First-principles data

r2SCAN+rVV10 run on Si(111), with one Br on each top Si atom, etch step (*Si)3SiBr + HF(g) → (*Si)2SiBrF + *SiH (HF breaking the Si-Si back bond), 1.15 nm² cell finished: zero-point vibrational energy (ZPVE) correction to the pre-reaction adsorption energy = 0.03 eV
DFT (r2SCAN) run on wurtzite BeO [P63mc], B on Be's site next to B on Be's site, charge -2, atom: O with 1 B at 1.40 Å and 2 Be at 1.54 to 1.58 Å, 1.4 Å from the defect (remark: leaves out electrons in basins with no nucleus) finished: ground-state Bader charge of O = -1.68 e, change in O Bader charge relative to the perfect crystal = 0.04 e
RPBE on rescaled r2SCAN geometries run on rhodium [Fm-3m], (111) cleavage through a layer of substitutional P on Rh sites, 4.0 P per nm² or 1 per 4 primitive cells of the plane, neutral cell, cut between atomic planes 2.19 Å apart (remark: not checked against measurements) finished: rigid ΔW_sep per P atom (doped minus pure crystal) = -0.95 eV, critical stress σc for rigid cleavage, estimated at the r²SCAN peak-stress opening = 25.5 GPa, relative change in cohesive strength vs. the pure crystal (estimated at the r2SCAN peak-stress separation) = -14.3 %
HSE06 on r2SCAN geometries run on amorphous Ga-Zn-O with Ga:Zn = 5:1, Zn atom (with a share of the trapped electrons; neighbours O at 1.93, 2.03 and 2.07 Å; nearest metal Ga at 2.48 Å; 1.55 Å from the defect) at an O vacancy holding one H (charge -1; as H on metal; the missing O was bonded to 2 Ga and 2 Zn; nearest metals Zn at 1.6 Å, Ga at 1.8 Å, Ga at 2.1 Å, Zn at 2.2 Å and Ga at 3.2 Å) (remark: such values missed their lab check; a learned potential made the glass; metals trap two of the electrons) finished: nuclear quadrupole coupling constant C_Q of ⁶⁷Zn = -22.0 MHz, electric-field-gradient (EFG) asymmetry η = 0.79
r2SCAN with semicore states run on amorphous mixed oxide of indium, gallium and zinc in the atomic proportions 4:1:1, O atom (bonded to 2 In and 2 Zn at 2.07 to 2.15 Å), defect-free, quenched sample 7 (remark: such values missed their lab check; a learned potential made the glass) finished: ¹⁷O C_Q = -1.96 MHz
binary-encounter-Bethe (BEB) theory on G0W0 levels//ωB97X-D3(BJ) run on gaseous RuO2H2, name: dihydridodioxoruthenium (remark: not checked against measurements) finished: maximum total EI cross section = 8.59 Å², electron energy at the ionization cross section maximum = 90 eV
r2SCAN on HSE06 geometries run on monoclinic zirconia, cadmium atom occupying a zirconium lattice site, charge -1, spin 1/2, about C1 symmetry, nucleus: Zr with 7 O at 2.06 to 2.29 Å, 2.15 Å from the atom with the most spin (remark: this charge is never the stable one; the isotropic part is numerically unsure by about 3 MHz; the isotropic part lacks core polarization; in a test radical the isotropic part was over 25% off the all-electron value) finished: ⁹¹Zr isotropic hyperfine coupling constant = 9.67 MHz
PBEsol ΔSCF on r2SCAN+rVV10 geometries run on pristine NiSi(010) in the Pnma setting with b as the smallest lattice parameter, C atom (in C6H7; bonded to H and 2 C, and to Si of the surface) of reacted Pt(MeCp)Me3 (split into C2H6Pt (on Ni and Si), C6H7 (on Ni and Si) and CH3 (on Si)), coverage 0.89 per nm² (remark: not checked against measurements; the thin slab distorts; the surface is metastable, as it has a lower form; other products may be lower) finished: core-level C 1s binding-energy shift (relative to C bonded to H, 2 C and Pt in gaseous Pt(MeCp)Me3, a mean over 2 such atoms, after adding the adsorbate-free surface's work function) = -1.27 eV
transition-state theory on rev-vdW-DF2//r2SCAN+rVV10 run on clean Co(0001), reaction ZnEt* → Zn* + Et* (further dissociation; following ZnEt2 → ZnEt* + Et*; the grafted Zn is bonded to three Co of the surface), 0.84 nm² cell (remark: not checked against measurements) finished: log10[k(100 °C)/s⁻¹] = 1.4, log10[k(200 °C)/s⁻¹] = 3.7, log10[k(300 °C)/s⁻¹] = 5.3, log10[k(400 °C)/s⁻¹] = 6.4
r2SCAN+rVV10 run on a free-standing (110) film of 10 cation layers cut from rock salt (Fm-3m) AlN, 2×2 cell, with 2 H2O taken up on each face per 46 Å² cell (remark: not checked against measurements; sensitive to the arrangement of H; the k-mesh can miss a band edge) finished: two-surface average ionization energy (IE) = 3.90 eV, electron affinity referenced to the mean vacuum level of the two surfaces = 1.23 eV, calculated energy band gap (counting any surface states) = 2.7 eV
r2SCAN ΔSCF on r2SCAN+rVV10 geometries run on α-cristobalite SiO2(101) with 4.9 single silanols per nm², C atom (in a molecule with no bond to the surface; bonded to 2 H, C and As; one of 3 alike) of intact adsorbed AsEt3, coverage 0.61 per nm² (remark: not checked against measurements) finished: core-level C 1s binding-energy shift (relative to C bonded to 2 H, C and As in gaseous AsEt3) = 0.02 eV, initial-state part of the C 1s shift (relative to C bonded to 2 H, C and As in gaseous AsEt3) = 0.58 eV, final-state (screening) part of the C 1s shift (relative to C bonded to 2 H, C and As in gaseous AsEt3) = -0.56 eV
CCSD(T)//ωB97X-D3(BJ) run on gas-phase dissociative electron attachment e⁻ + Ta(vinyl)Cl4 → Ta(vinyl)Cl3⁻ (rearranged) + Cl (remark: not checked against measurements) finished: thermochemical threshold Eth(0 K) = 1.35 eV
harmonic transition-state theory on rev-vdW-DF2 run on the reaction Si2Cl6* → SiCl2SiCl3* + Cl* on Si-terminated C54-TiSi2(111) precovered with 8.8 Cl per nm², 1.36 nm² cell (remark: this method missed its lab check on clean surfaces' barriers; the layer has a lower arrangement that the search missed; the surface itself rearranges; counts from the reactant's rearranged layer; the search may have missed a lower arrangement of the layer; may include a further rebuilding of the surface; may be too fast, as any rise to the separated fragments isn't counted) finished: log10 of the reactive sticking probability at 300 °C, assuming no blocking by the layer = -17.3
LDA on r2SCAN+rVV10 geometries run on polar Pca2_1 Hf0.5Zr0.5O2(001) slab between the N faces of two TiN(111) electrodes shorted together, 8 cation planes thick, ordered alloy, rock-salt TiN strained to fit the film, abrupt single-domain model, polarization counted from cubic fluorite, with 1 O removed for each outermost cation at its top interface (remark: not checked against measurements; an electrode reconstructed) finished: difference in electron barrier height averaged over both contacts (upward minus downward polarisation) = -2.12 eV, [E(P↑) − E(P↓)]/A = 1.87 J/m²
r2SCAN on r2SCAN+rVV10 geometries run on substrate-free ZrO2 film 6 cation layers thick, cut parallel to the (101) plane of the tetragonal P42/nmc crystal, indexed on a 3.6 × 3.6 × 5.2 Å cell, bare, doped with 2 Lu for Zr and 1 O vacancy per 45 Å² cell, dopants in the outermost cation layer (remark: the same calculation in r2SCAN+rVV10 missed its lab check; the doped film is only metastable with the dopants in the middle) finished: segregation energy of Lu from the film's middle, negative if favorable = -0.394 eV per Lu
DD-RSH-CAM run on ordered Sc0.125Al0.875N [Cm], lead atom occupying an aluminum lattice site, an ordered alloy, on the 2a site with 4 N neighbours at a mean 1.91 Å finished: nearest-neighbour distance dNN of Pb (neighbour: N), charge +1 = 2.09 Å, off-centre displacement of the Pb atom at charge +1 = 0.02 Å, nearest-neighbour distance dNN of Pb (neighbour: N), charge 0 = 2.19 Å, off-centre displacement of the Pb atom at charge 0 = 0.07 Å, nearest-neighbour distance dNN of Pb (neighbour: N), charge -1 = 2.26 Å, off-centre displacement of the Pb atom at charge -1 = 0.08 Å